Calculated properties

transition state of the gas-phase oxidative addition Pt(CH3)2(cod) + HI → PtH(CH3)2(cod)I, singlet path; cod: 1,5-cyclooctadiene / ωB97X-D3(BJ) / I-H distance (breaking bond) 1.87 Å / I-H Mayer bond order (breaking bond) 0.53 / Pt-I distance (forming bond) 2.90 Å / Pt-I Mayer bond order (forming bond) 0.35 / Pt-H distance (forming bond) 1.70 Å / Pt-H Mayer bond order (forming bond) 0.40
transition state for gas-phase oxidative addition of HI to Mo(CO)5 to give MoHI(CO)5, singlet path, step 2 of 2 / ωB97X-D3(BJ) / I-H distance (bond that the reaction breaks) 1.82 Å / I-H Mayer bond order (bond that the reaction breaks) 0.52 / Mo-I distance (bond that the reaction forms) 2.88 Å / Mo-I Mayer bond order (bond that the reaction forms) 0.60 / Mo-H distance (bond that the reaction forms) 1.84 Å / Mo-H Mayer bond order (bond that the reaction forms) 0.39
gas-phase oxidative addition Ru(chd)(CO)2 + HI → RuH(chd)I(CO)2, chd: 1,3-cyclohexadiene / ωB97X-D3(BJ) (remark: a species has a lower, rearranged form; the path may end in a higher isomer of the product) / I-H distance (broken bond, in the product) 4.20 Å / I-H Mayer bond order (broken bond, in the product) 0.02 / Ru-I distance (new bond in the product) 2.73 Å / Ru-I Mayer bond order (new bond in the product) 0.82 / Ru-H distance (new bond in the product) 1.58 Å / Ru-H Mayer bond order (new bond in the product) 0.78
the gas-phase oxidative addition MoCp(CO)(NO) + HI → MoHCpI(CO)(NO) / ωB97X-D3(BJ) / I-H distance (broken bond, in the product) 4.15 Å / I-H Mayer bond order (broken bond, in the product) 0.00 / Mo-I distance (new bond in the product) 2.75 Å / Mo-I Mayer bond order (new bond in the product) 1.00 / Mo-H distance (new bond in the product) 1.68 Å / Mo-H Mayer bond order (new bond in the product) 0.77
transition state for gas-phase oxidative addition of HI to RhH(CO)3 to give RhH2I(CO)3, singlet path / ωB97X-D3(BJ) / I-H distance (breaking bond) 1.69 Å / I-H Mayer bond order (breaking bond) 0.75 / Rh-I distance (forming bond) 3.00 Å / Rh-I Mayer bond order (forming bond) 0.36 / Rh-H distance (forming bond) 1.86 Å / Rh-H Mayer bond order (forming bond) 0.22
gaseous HI, name: hydrogen iodide / ωB97X-D3(BJ) / I-H distance 1.604 Å
gas-phase oxidative addition Ru(cymene) + HI → RuH(cymene)I, cymene: p-cymene / ωB97X-D3(BJ) / I-H distance (reacting bond in the second reactant) 1.61 Å / I-H Mayer bond order (reacting bond in the second reactant) 0.99 / Hirshfeld charge on the I in the second reactant -0.06 e
reactant complex of the gas-phase oxidative addition Ir(acac)(CO) + HI → IrH(acac)I(CO), singlet; acac: acetylacetonate / ωB97X-D3(BJ) / I-H distance (bond that the reaction breaks) 1.62 Å / I-H Mayer bond order (bond that the reaction breaks) 0.94 / Ir-I distance (bond that the reaction forms) 2.55 Å / Ir-I Mayer bond order (bond that the reaction forms) 0.74 / Ir-H distance (bond that the reaction forms) 3.31 Å / Ir-H Mayer bond order (bond that the reaction forms) 0.03